Computed values

r²SCAN predicts that a neutral Nb-on-La antisite (Nb_{La}) in monoclinic Ba2 La1 Nb1 O6 in P2_1/c (40-atom cell, from the pure elements) has a ΔEf of 3.1 eV.
HSE06 gives a (110)-oriented surface of tetragonal Al3 Fe4 Ta1 in P4/mmm (4.1 Å film) (remark: doubtful) a near-EF spin polarization of 13.95 %.
HSE06 gives V2AgO6 in P-1 a magnetic moment per atom of 0.1 μ_B/atom.
EAM (force field) gives tetragonal Co4 Ni4 Pt5 in I4/m a c44 of 84.06 GPa, an isotropic Poisson ratio (VRH) of 0.375, a longitudinal sound velocity vl (polycrystalline) of 4.278 km/s, a transverse elastic wave velocity in the polycrystal of 1.913 km/s and a Debye temperature from elastic constants of 278.3 K.